Computed values

Calculations on Na3PS4 (I-43m) with r2SCAN yield a formation energy of -1.0 eV per atom.
Calculations on Hf2RhTc (Fm-3m) with r2SCAN yield a formation energy of -0.8 eV per atom.
With r²SCAN+rVV10, we obtain for CsPd5S2Sn (P4/mmm) a formation energy of -0.7 eV per atom.
Calculations on AgS3SrY (C2/m) with r2SCAN yield a formation energy of -1.9 eV per atom.
With r2SCAN, we obtain for NbP5O15 (C2) a formation energy of -2.3 eV per atom.
With HSE06+D3, we obtain for WZ AsIn a formation energy of -0.3 eV per atom. In the lab, AsIn (F-43m) shows a formation enthalpy of -57.8 kJ/mol.
Calculations on CePtSn (F-43m) with r2SCAN yield a formation energy of -1.0 eV per atom.
Calculations on H2B2P2O7 (P21212) with r2SCAN yield a formation energy of -2.0 eV per atom.
Calculations on NbSe6Ta (P21/m) with r²SCAN+rVV10 yield a formation energy of -0.8 eV per atom.
Calculations on BeGeO4Pb (Cm) with r2SCAN yield a formation energy of -2.0 eV per atom.
Calculations on ILa2Ni2 (P63/mmc) with r2SCAN yield a formation energy of -0.8 eV per atom.
Calculations on Ge5Mg4Pt5Zn (I-4m2) with r2SCAN yield a formation energy of -0.6 eV per atom.
With r2SCAN, we obtain for HfO2Se2Zr (P4mm) a formation energy of -2.6 eV per atom.
With r²SCAN+rVV10, we obtain for C3KMgSb (P-3m1) a formation energy of -0.3 eV per atom.
With r2SCAN, we obtain for NaO6Te2 (C2/m) a formation energy of -1.2 eV per atom.
Calculations on B4MgW (P6/mmm) with r2SCAN yield a formation energy of -0.3 eV per atom.
With r²SCAN+rVV10, we obtain for Bi2Se4Sn (R3m) a formation energy of -0.4 eV per atom.
With r2SCAN, we obtain for AcF6La (Pm-3) a formation energy of -4.4 eV per atom.
With r²SCAN+rVV10, we obtain for In2Te3 (Imm2) a formation energy of -0.4 eV per atom. When In2Te3 (F-43m) is measured, the formation enthalpy is -47 kcal/mol (298 K).
Calculations on CuK2O5V (P21/m) with r²SCAN+rVV10 yield a formation energy of -1.9 eV per atom.
Calculations on ISb3Zn2 (C2/c) with HSE06 yield a formation energy of -0.2 eV per atom.
With r²SCAN+D4, we obtain for NbO2Br (Pnma) a formation energy of -2.4 eV per atom.
Calculations on NaCa2N (P-3m1) with r2SCAN yield a formation energy of -0.7 eV per atom.
Calculations on ArCs2PdBr6 (Fm-3m) with r²SCAN+rVV10 yield a formation energy of -1.0 eV per atom.
Calculations on YRh2Zn3 (Cmmm) with r2SCAN yield a formation energy of -0.6 eV per atom.
With r2SCAN, we obtain for K2O (P42/mnm) a formation energy of -1.1 eV per atom. As measured, K2O (cubic, Fm-3m) has a formation enthalpy of -363.2 kJ/mol, or -1.255 eV/atom (298.15 K).
With PBEsol, we obtain for CaLiSb (P63mc) a formation energy of -0.9 eV per atom.
Calculations on MgN2Th (P3m1) with r2SCAN yield a formation energy of -1.4 eV per atom.
Calculations on Sn2Sr (P63/mmc) with r2SCAN yield a formation energy of -0.5 eV per atom.
With r²SCAN+rVV10, we obtain for Ag3IrNb2S6 (R-3m) a formation energy of -0.7 eV per atom.
Calculations on Ge2Na2O7Sn2 (P321) with r2SCAN yield a formation energy of -1.8 eV per atom.
Calculations on sulvanite Cu3TaTe4 with HSE06 yield a formation energy of -0.4 eV per atom.